DFT results

When Te2 Zr3 [I4/mmm] is calculated with r²SCAN+rVV10, from the Fermi surface, the direction-averaged plasma frequency is 2.98 eV.

When Ba2 Na3 Si2 [Cmmm] is calculated with r²SCAN, from the Fermi surface, the direction-averaged plasma frequency is 3.30 eV.

When C1 N2 Ti3 [Immm] is calculated with r²SCAN, from the Fermi surface, the direction-averaged plasma frequency is 6.26 eV.

When Ba2Pd12As7 [P-3] is calculated with r²SCAN, from the Fermi surface, the direction-averaged plasma frequency is 2.69 eV.